| Formula | Space group | System | Theory | Remark | Result |
|---|---|---|---|---|---|
| Sn-doped polar orthorhombic HfO$_2$ (Pca2₁) with Sn on 6.25% of cation sites | - | (001) film at -2% biaxial strain, one quasi-random Hf30Sn2O64 cell, lowest unconstrained path found for polarization reversal in 32 formula units | DFT (PBEsol) | not checked against measurements; the path passes a structure below both polar states | ferroelectric switching energy barrier 31.2 meV per formula unit |
| N_O near the interface of the SiO$_2$-capped polar faces of Al$_{0.25}$Ga$_{0.75}$N | - | 1.2 Å into the amorphous SiO2 from interface 2, the N face, (000-1), of Al0.25Ga0.75N against SiO2, at a site bonded to 2 Si | TASK | one site in one model; shallow levels aren't counted; includes a wider rearrangement of the stack | stable defect charge at E$_F$ − E$_V$ = 0, with E$_V$ that of Al$_{0.25}$Ga$_{0.75}$N 2 e; thermodynamically stable charge state at E$_F$ = E$_{CBM}$ in Al$_{0.25}$Ga$_{0.75}$N -1 e |
| initially bare Si(100), with buckled dimers (p(2×2)), after adsorbing 8.5 I per nm² | - | removal of one surface atom as SiI4(g), 1.18 nm² cell | HSE06//r²SCAN+rVV10 | not checked against measurements; a rebuilt layer, which a real surface needn't reach; an upper bound | E$_{removal}$ (easiest site found, any ligands from the surface) 0.38 eV |
| pristine tungsten (110) substrate | - | Mg atom (bonded to 2 C, and to 4 W of the surface) of intact adsorbed MgCp2, coverage 0.88 per nm² | r²SCAN ΔSCF on r²SCAN+rVV10 geometries | not checked against measurements; partly dissociated, with a bond stretched by over 18% | core-level Mg 2p3/2 binding-energy shift (relative to Mg bonded to 10 C in gaseous MgCp2, after adding the adsorbate-free surface's work function) -1.97 eV; initial-state part of the Mg 2p3/2 shift (relative to Mg bonded to 10 C in gaseous MgCp2, after adding the adsorbate-free surface's work function) 0.96 eV; final-state (screening) part of the Mg 2p3/2 shift (relative to Mg bonded to 10 C in gaseous MgCp2, after adding the adsorbate-free surface's work function) -2.93 eV |
| isolated Ti adatom on strained Ta(110) (in-plane ε$_{xx}$ = ε$_{yy}$ = −1.5%) | - | - | r²SCAN+rVV10 | functionals disagree on its spin | nearest-neighbour distance to Ta at the saddle point for the most facile hop 2.61 Å; h$_{TS}$ of the easiest hop (zero at the clean surface's outermost atom) 2.08 Å; atoms-in-molecules (AIM) charge at the saddle point of the minimum-barrier hop 0.56 e; absolute Hirshfeld spin moment of the adatom at the saddle point of the easiest hop 1.69 Bohr magnetons |
| originally adsorbate-free (111) facet of bixbyite In$_2$O$_3$ after an uptake of 6.8 HCl per nm² | - | 1.78 nm² cell | r²SCAN+rVV10 | a rebuilt layer, which a real surface needn't reach; from a provisional projection | ICOHP(H-O), mean for added H bonded to 1 O -9.07 eV; ICOBI bond index of the H–O bonds, averaged over added H with O coordination number 1 0.74 |
| the reaction Rh(hfac)(CO)2* + H* → Rh(CO)2* + Hhfac* on Rh(111) precovered with 7.6 H per nm² | - | 1.57 nm² cell, Hhfac: hexafluoroacetylacetone (enol), hfac: hexafluoroacetylacetonate | r²SCAN+rVV10//rev-vdW-DF2 | the same calculation in rev-vdW-DF2 missed its lab check on clean surfaces' barriers; the barrier may be too low, as DFT didn't follow the whole path; DFT didn't follow the whole path; the slab's lower magnetic state isn't used | ΔE‡ from the separately adsorbed reactants 1.21 eV |
| pristine Ru(0001) slab | - | band of the symmetric Ru-N stretch of NH bonded to three Ru (one mode per cell) at the reacting site after the step NH2* → NH* + H* (earlier: NH2 is adsorbed alone), 1.0 nm² cell | r²SCAN+rVV10 | such values missed their lab check in r2SCAN+rVV10; the product may have lower forms | vibrational frequency in the harmonic approximation 575 1/cm; harmonic wavenumber ν̃ of the deuterated analogue (D instead of H) 557 1/cm |
| atomic Cl on the (111) facet of NiSi terminated by both Ni and Si, precovered with 7.8 Ni per square nanometre | - | 1.16 nm² cell | r²SCAN+rVV10//rev-vdW-DF2 | the same calculation in rev-vdW-DF2 missed its lab check on clean surfaces | adsorption energy (negative values indicate binding) -4.13 eV; ΔE$_{ads}$ relative to the clean surface (positive = weaker adsorption) -0.15 eV |
| non-crystalline In–Ga–Zn oxide with [In]:[Ga]:[Zn] = 2:3:1 | - | O atom (bonded to 3 In and 1 Zn; 3.06 Å from the defect) at an O vacancy (charge 0; the missing O was bonded to 2 In and 2 Ga; nearest metals Ga at 1.6 Å, In at 1.8 Å, In at 2.5 Å, Ga at 2.8 Å and Zn at 2.9 Å) | DFT (r2SCAN) | not checked against measurements; a learned potential made the glass; with the core hole its sign may differ | O 1s XPS binding energy shift (initial-state approximation) referenced to the mean of all O sites in the defect-free film 0.50 eV; initial-state oxygen 1s core-electron binding energy minus that of the same atom without the defect 0.00 eV |
| Q³ α-cristobalite SiO$_2$(101) surface (4.9 SiOH nm⁻²) | - | gain peak (mostly the C-O stretch of O bonded to C and Hf) in the infrared difference spectrum (after less before, reacting groups only, field normal to the surface, 20 cm-1 line width) of the step O-H* + Hf(OiPr)4 → O-Hf(OiPr)3* + iPrOH, 1.6 nm² cell | r²SCAN+rVV10 | such values missed their lab check in r2SCAN+rVV10; the product may have lower forms | vibrational frequency in the harmonic approximation 1164 1/cm |
| Pt_3 on β-Si$_3$N$_4$(10$\bar{1}$0) (4.5 NH$_2$ nm⁻² and 4.5 NH nm⁻²) | - | lowest flat-lying form | r²SCAN+rVV10 | may include a change of the surface itself | r$_{min}$(Pt-Pt) within the cluster 2.46 Å; shortest bond length to surface N 2.10 Å; net atomic charge summed over the cluster, Bader method -0.56 e; Hirshfeld net spin population N↑ − N↓ of the cluster 0.0 Bohr magnetons; E$_{adh}$ (vs. isolated cluster at its as-adsorbed geometry, positive if bound) 4.52 eV |
| AlRh | Pm$\bar{3}$m | lithium replacing aluminum (LiAl) | RPBE on r²SCAN geometries | not checked against measurements; may not be converged with the cell's size | Li impurity formation energy, referenced to bulk Li and bulk Al 0.41 eV |
| one added water molecule (whole or as two hydroxyls) in amorphous In-Ga-Zn oxide (In:Ga:Zn = 1:4:1) | - | mean over sites beside voids | HSE06 (relaxed in HSE06) | a learned potential made the glass; not checked against measurements, and a related check on crystals missed | ΔE(molecule → 2 OH) -0.30 eV |
| parallel bilayer of GaSe-type AlS on HfS2 sliding from AbC AbbA to AbC BccB stacking | - | sites lettered from the bottom, anions in capitals, strained to a common lattice | rev-vdW-DF2 | not checked against measurements; this method probably binds layers somewhat too strongly | interlayer binding energy (in AbC AbbA stacking) 18.20 meV/Å²; sliding barrier out of AbC AbbA stacking 20.82 meV per unit cell; sliding barrier per area out of AbC AbbA stacking 1.865 meV Å⁻²; sliding barrier out of AbC BccB stacking 6.31 meV per unit cell |
| Pr-doped polar orthorhombic Hf$_{0.5}$Zr$_{0.5}$O$_2$ (Pca2₁) with Pr on 6.25% of cation sites and charge-compensating vacancies on 1.56% of O sites | - | stress-free, one quasi-random Hf15Zr15Pr2O63 cell, uniform polarization reversal with oxygen crossing the cation planes, through Pbcm | HSE06 on r²SCAN+rVV10 geometries | 4f levels left out | theoretical band-gap energy (at the transition state) 4.97 eV |